DFT results

vanadium nitride (100) [Fm-3m]/lithium fluoride (100) [Fm-3m] contact / r2SCAN+rVV10 with HSE06 band edges (remark: this method failed a lab check: a barrier's change between two metals on one substrate) / electron barrier: 4.62 eV / hole barrier: 7.23 eV
Os(0001) on NbN(001) (rock salt structure) / r2SCAN+rVV10 / work of separation: 3.54 J/m² / work of adhesion (at most twice the metal's surface energy): 3.54 J/m² / contact angle: 91.6 degrees / spacing: 2.27 Å
silicon nitride (0001) [P6$_{3}$/m] on aluminum phosphide (111)B [F-43m], lattice match 2 / r2SCAN+rVV10 with HSE06 band edges / valence offset (film less substrate): -0.636 eV / conduction offset (film less substrate): 2.89 eV
aluminum phosphide/GaP$_{0.125}$As$_{0.875}$, (110) orientation, at the in-plane lattice constant of GaP / HSE06 + spin-orbit coupling / electron barrier from the first layer into the second: 0.338 eV / hole barrier from the first layer into the second: -1.29 eV / computed first layer's gap: 2.19 eV / computed second layer's gap: 1.24 eV